MoS2 (2H polytype, P63/mmc) containing 3.7×10²⁰ V atoms per cm³ on 2% of its Mo lattice sites (bulk layered solid, periodic dopant array in the neutral charge state, lattice constrained to that of the undoped solid (r2SCAN+rVV10)) was studied in r2SCAN+rVV10 (remark: not checked against measurements), where its average linear lattice expansion if the cell were free to relax equals -0.122 %, its relative change in lattice parameter c on relaxing the cell equals -0.488 %, its strain normal to the c axis if the cell were allowed to relax equals 0.061 %, its lattice strain Δa/a_0 normalised by the number of dopant atoms per unit volume equals -3.30 Å³ and its theoretical ΔE_g from dopant-induced strain only equals -0.027 eV.

Within transition-state theory on rev-vdW-DF2//r2SCAN+rVV10, (2,4-dimethylpentadienyl)(ethylcyclopentadienyl)ruthenium adsorbed on a full inhibitor layer of trimethoxy(propyl)silane (bound by Si(nPr)(OMe)3 + H* → SiC5H13O2* + CH4O; 2.8 per nm²), less one molecule per cell, on amorphous SiO2 surface bearing 4.1 OH groups per nm² (1.45 nm² periodic slab, gas held at 10 Pa) (remark: not checked against measurements; one patch of a glass that a learned potential made; the slab has a lower form; with estimated vibrations) is found to have a log10 θ_mol,eq (fractional, non-reactive) at 250 °C of -8.0.

Within r2SCAN, Ta (Im-3m) (under a constant hydrostatic pressure of 4 GPa, in tension along [100], other stresses relaxed, stress and strain counted from the hydrostatic state) is found to have a Cauchy stress at 15% tensile strain of 14.5 GPa, a Cauchy stress at 16.5% tensile strain of 14.8 GPa, a Cauchy stress at 17.5% tensile strain of 14.7 GPa, a Cauchy stress at 18.1% tensile strain of 14.3 GPa, a Cauchy stress at 18.8% tensile strain of 13.8 GPa and a Cauchy stress at 20% tensile strain of 13.0 GPa.

The reaction HfCl4 → HfCl3* + Cl* at a full inhibitor layer of aniline (bound by aniline → C6H6N* + ½ H2; 4.5 per nm²), less one molecule per cell, on pristine TiN(100) (1.78 nm² periodic slab, gas held at 10 Pa) was studied in transition-state theory on rev-vdW-DF2//r2SCAN+rVV10 (remark: not checked against measurements; from a constrained structure, not a true saddle; the top may be a constrained point on the way into the layer; with estimated vibrations), where its k_B T² d ln k/dT for the reaction from the adsorbed state at 250 °C equals 0.55 eV, its log10 of the rate constant from the adsorbed state in s⁻¹ at 250 °C equals 8.2, its log10 of the back-reaction rate constant in s⁻¹ at 250 °C equals -9.4 and its log10 γ (γ = reaction probability per collision) at 250 °C equals -4.7.

the gas-phase dissociative electron attachment e⁻ + SeCl(OiPr) → SeCl⁻ + OiPr was studied in r2SCAN-D4//ωB97X-D3(BJ) (remark: not checked against measurements), where its thermochemical threshold E_th(0 K) equals -0.06 eV.

Within r2SCAN ΔSCF on r2SCAN+rVV10 geometries, a C atom (bonded to 3 H and Si; one of 6 alike) of intact adsorbed SiMe3(NHSiMe3) on clean monoclinic ZrO2(-111) surface (adsorption density 0.75 nm⁻²) (remark: not checked against measurements; at best metastable, as a reacted form is lower) is found to have a core-level C 1s binding-energy shift (relative to C bonded to 3 H and Si in gaseous SiMe3(NHSiMe3)) of -0.01 eV, an initial-state part of the C 1s shift (relative to C bonded to 3 H and Si in gaseous SiMe3(NHSiMe3)) of 0.91 eV and a final-state (screening) part of the C 1s shift (relative to C bonded to 3 H and Si in gaseous SiMe3(NHSiMe3)) of -0.92 eV.

Within ωB97X-D3(BJ), gaseous AlH2(OEt) (name: ethoxodihydridoaluminium) is found to have a Hirshfeld charge of the aluminum atom of 0.56 e, a Hirshfeld charge on each terminal H atom bonded to the central Al of -0.16 e and a Hirshfeld fragment charge of the ethoxido ligand of -0.25 e.

The complex formed by antisite Si on the C sublattice and a H interstitial in 4H-SiC (4H polytype, charge 0, spin 1/2, on the hexagonal site of C, about Cs symmetry, nucleus: C with 4 Si at 1.87 to 1.90 Å, 4.78 Å from the atom with the most spin) was studied in HSE06 (remark: this charge is never the stable one), where its carbon-13 contact hyperfine coupling equals 19.1 MHz, its ¹³C anisotropic hyperfine parameter b (A∥ = a + 2b) equals 2.98 MHz, its spin-up minus spin-down electron count in the atom's Voronoi cell equals 0.032 electrons, its net s-electron spin within the atom's projector augmented-wave sphere equals 0.003 electrons and its integrated p spin density inside the atomic PAW sphere equals 0.014 electrons.